Computed values

| Crystal | Space group | Method | Result |
|---|---|---|---|
| Sn3Si3C4Ge2 | Cm, monoclinic | LAK | electronic DOS in a window of about ±0.4 eV centered on the Fermi energy 0.095 states/eV per atom |
| BaTa4C6 | P4/mmm, tetragonal | DFT-PBEsol | electronic DOS in a window of about ±0.4 eV centered on the Fermi energy 0.551 states/eV per atom; Hill-averaged shear modulus G_H 54.17 GPa; Young's modulus (Voigt–Reuss–Hill average) 147.3 GPa; elastic stiffness c11 341.6 GPa; elastic stiffness c12 100.5 GPa; elastic stiffness c13 107.2 GPa |